compound & symmetry & system & theory & remark & result \\
\hline
vacancy-ordered double perovskite Rb2HfCl6 & Fm-3m & neutral Hf interstitial, 36-atom cell & DFT (r2SCAN) & doubtful: the moment doesn't fit the electron count, so bands are partly filled on this k-mesh & calculated largest energy gap near the Fermi level 3.757 eV; calculated occupied-unoccupied gap 0.000 eV \\
yttrium scandium antimonide Y$_3$Sc$_2$Sb$_3$ & P6$_3$/mcm & - & DFT (PBEsol) & - & elastic stiffness constant C$_{33}$ 148.2 GPa; elastic stiffness constant C$_{44}$ 41.51 GPa; VRH Poisson's ratio 0.250 \\
orthorhombic LaScO$_3$ & - & $\mathrm{S_{O}}$ center (4-fold site), 1 out of 24 & DFT-LDA & doubtful: it includes the strain energy of another functional's geometry & energy of substitution 4.17 eV \\
paramontroseite VO$_2$ & Pnma & $\mathrm{Pb_{V}}$ center, 1 out of 8 & hybrid DFT (HSE06) & - & near-Fermi-level density of states (DOS, window half-width ≈ 0.4 eV) 0.003 states/eV per atom; cell spin magnetic moment 5 Bohr magnetons; largest local spin magnetic moment μ$_{spin}$ 0.842 Bohr magnetons \\
Ba3SiO & I4/mcm & - & MACE-MPA-0 (machine-learned potential) & - & Γ-point frequency of the computational cell's topmost phonon branch 269.7 1/cm \\
SnAt$_2$ & P6$_3$mc & - & hybrid DFT (HSE06) & - & calculated E$_g$ 1.55 eV \\
tantalum tungsten molybdenum nitride Ta$_2$W$_2$MoN$_5$ & P$\bar{6}$m2 & $\mathrm{Zr_{Ta}}$ center, 1 out of 8 & DFT (PBEsol) & doubtful: the cells may differ in a second way, such as a distortion that only some of them made, so their differences needn't come from the stated change & energy of substitution -0.92 eV \\
TaPt$_2$Ni intermetallic & Pmmn & (100)-oriented surface, 11.0 Å thick film & HSEsol+SOC & - & E$_{vac}$ − E$_F$ 5.08 eV \\